DFT results

DD-PBE0 on HSE06 geometries gives As on N's site next to As on N's site in wurtzite GaN (P63mc) (charge +1, spin 1/2, about Cs symmetry) a net spin magnetization summed over all As sites of 0.53 electrons, a net spin magnetization summed over all Ga sites of 0.22 electrons and a net spin magnetization summed over all N sites of 0.26 electrons.